| crystal | system | method | remark | thermochemical threshold Eth(0 K) [eV] |
|---|---|---|---|---|
| gas-phase dissociative electron attachment e⁻ + SeCl(NEt2) → Se(NEt2) + Cl⁻ | - | CCSD(T)//ωB97X-D3(BJ) | not checked against measurements | -1.00 |
| gas-phase dissociative electron attachment e⁻ + Nb(NtBu)(OH) → Nb(OH) + NtBu⁻ | - | CCSD(T)//ωB97X-D3(BJ) | not checked against measurements; a ground state's spin is unsure | 5.32 |
| gas-phase DI channel e⁻ + WF4(OH) → 2e⁻ + WF3(OH)⁺ + F | - | CCSD(T)//ωB97X-D3(BJ) | not checked against measurements | 13.16 |
| the gas-phase dissociative ionization e⁻ + TeMe(OSiMe3) → TeMe + OSiMe3⁺ (rearranged) + 2 e⁻ | - | PBE0-D3(BJ)//ωB97X-D3(BJ) | not checked against measurements | 8.69 |
| gas-phase ion-pair formation e⁻ + GeH3(NHtBu) → GeH3⁻ + NHtBu⁺ (rearranged) + e⁻ | - | CCSD(T)//ωB97X-D3(BJ) | not checked against measurements | 6.79 |
| gas-phase dissociative electron attachment e⁻ + TePhCl → TeCl + Ph⁻ | - | B2GP-PLYP-D3(BJ)//ωB97X-D3(BJ) | not checked against measurements | 1.72 |
| gas-phase dissociative ionization e⁻ + SbMe2(NEt2) → SbMe2 + NEt2⁺ (rearranged) + 2 e⁻ | - | PBE0-D3(BJ)//ωB97X-D3(BJ) | not checked against measurements | 7.24 |
| the gas-phase dissociative ionization e⁻ + ScEt2(OH) → ScEt(OH) + C2H5⁺ + 2 e⁻ | - | r²SCAN-D4//ωB97X-D3(BJ) | not checked against measurements | 10.92 |
| gas-phase dissociative electron attachment e⁻ + Ti(NHMe)(NMe2)3 → Ti(NHMe)(NMe2)2⁻ + NMe2 | - | r²SCAN-D4//ωB97X-D3(BJ) | not checked against measurements; a ground state's spin is unsure | 3.36 |
| gas-phase dissociative ionization e⁻ + Ge(Me-amd)2 → Ge(Me-amd)⁺ + Me-amd + 2 e⁻ | Me-amd: N,N'-dimethylacetamidinato | ωB97M-V//ωB97X-D3(BJ) | not checked against measurements | 8.68 |
| fragmentation of an isolated Pt(CO)3 molecule into Pt(CO)2⁻ and CO upon electron attachment | - | CCSD(T)//ωB97X-D3(BJ) | not checked against measurements | -0.06 |
| gas-phase DEA reaction AlCl(NiPr2) + e⁻ → Al(NiPr2) + Cl⁻ | - | CCSD(T)//ωB97X-D3(BJ) | not checked against measurements | -0.23 |
| gas-phase ion-pair formation e⁻ + ScPhCl2 → ScPhCl⁺ + Cl⁻ + e⁻ | - | ωB97M-V//ωB97X-D3(BJ) | not checked against measurements | 7.80 |
| gas-phase dissociative ionization e⁻ + VH(vinyl)3 → V(vinyl)3⁺ (rearranged) + H + 2 e⁻ | - | PBE0-D3(BJ)//ωB97X-D3(BJ) | not checked against measurements | 8.34 |
| gas-phase dissociative electron attachment e⁻ + MnCp(OH) → Mn(OH) + Cp⁻ | - | CCSD(T)//ωB97X-D3(BJ) | not checked against measurements | 1.58 |
| the gas-phase dissociative ionization e⁻ + LaH(iPr)2 → La(iPr)2⁺ + H + 2 e⁻ | - | CCSD(T)//ωB97X-D3(BJ) | not checked against measurements | 7.33 |
| gas-phase dissociative ionization e⁻ + Si(nPr)(OMe)3 → Si(nPr)(OMe)2⁺ + OCH3 + 2 e⁻ | - | CCSD(T)//ωB97X-D3(BJ) | not checked against measurements | 11.09 |
| the gas-phase dissociative ionization e⁻ + CoCp(PMe3) → Co(PMe3) + Cp⁺ + 2 e⁻ | - | ωB97M-V//ωB97X-D3(BJ) | not checked against measurements; a ground state's spin is unsure; spin-contaminated | 12.25 |
| reaction CrF5(g) + e⁻ → CrF4⁻(g) + F(g) | - | CCSD(T)//ωB97X-D3(BJ) | not checked against measurements; a large triples correction | -2.08 |
| electron ionization of gaseous HfCl4(AsH3) with neutral loss of HfCl4 to leave AsH3⁺ and 2 free electrons | - | CCSD(T)//ωB97X-D3(BJ) | not checked against measurements | 9.96 |
| the gas-phase dissociative ionization e⁻ + Cu(nacnac)(NCMe) → Cu(NCMe) + nacnac⁺ (rearranged) + 2 e⁻ | NCMe: acetonitrile, nacnac: N,N'-dimethyl-2,4-pentanediiminato | B2GP-PLYP-D3(BJ)//ωB97X-D3(BJ) | not checked against measurements | 8.74 |
| gas-phase dissociative electron attachment e⁻ + SiCl3(iPr-amd) → SiCl3 + iPr-amd⁻ | iPr-amd: N,N'-diisopropylacetamidinato | PBE0-D3(BJ)//ωB97X-D3(BJ) | not checked against measurements | 2.35 |
| electron-impact ion-pair formation from gas-phase MoCl6 giving MoCl5⁺ and Cl⁻ | - | CCSD(T)//ωB97X-D3(BJ) | not checked against measurements; some of this molecule's thresholds have a large triples correction | 6.91 |
| gas-phase dissociative ionization e⁻ + YCl3(PMe3) → YCl3 + PMe3⁺ + 2 e⁻ | - | PBE0-D3(BJ)//ωB97X-D3(BJ) | not checked against measurements | 9.13 |
| electron ionization of gaseous Co(CO)3(NO) with neutral loss of Co(CO)3 to leave NO⁺ and 2 free electrons | - | CCSD(T)//ωB97X-D3(BJ) | not checked against measurements; some of this molecule's thresholds have a large triples correction; spin-contaminated | 11.47 |
| gas-phase ion-pair formation e⁻ + SiCl3(NEtMe) → SiCl3⁻ + NEtMe⁺ (rearranged) + e⁻ | - | CCSD(T)//ωB97X-D3(BJ) | not checked against measurements | 6.55 |
| gas-phase ion-pair formation e⁻ + V(OMe)3 → V(OMe)2⁺ + OCH3⁻ + e⁻ | - | CCSD(T)//ωB97X-D3(BJ) | not checked against measurements | 9.13 |
| gas-phase ion-pair formation e⁻ + CoCp(NCMe) → Co(NCMe)⁺ + Cp⁻ + e⁻ | NCMe: acetonitrile | PBE0-D3(BJ)//ωB97X-D3(BJ) | not checked against measurements; a ground state's spin is unsure | 7.58 |
| gas-phase dissociative ionization e⁻ + BMe2(dmp) → BMe(dmp)⁺ + CH3 + 2 e⁻ | dmp: 3-dimethylaminopropyl | PBE0-D3(BJ)//ωB97X-D3(BJ) | not checked against measurements | 8.05 |
| gas-phase electron-impact dissociative ionization La(OAc)3 + e⁻ → OAc⁺ (rearranged) + La(OAc)2 + 2e⁻ | - | PBE0-D3(BJ)//ωB97X-D3(BJ) | not checked against measurements | 13.59 |
| gas-phase dissociative electron attachment e⁻ + Fe(CO)4(NMe3) → Fe(CO)4⁻ + NMe3 | - | B2GP-PLYP-D3(BJ)//ωB97X-D3(BJ) | not checked against measurements; the double hybrid and the other functionals disagree; spin-contaminated | 0.43 |
| the gas-phase dissociative ionization e⁻ + NbF5(OH2) → NbF5 + H2O⁺ + 2 e⁻ | - | CCSD(T)//ωB97X-D3(BJ) | not checked against measurements | 13.36 |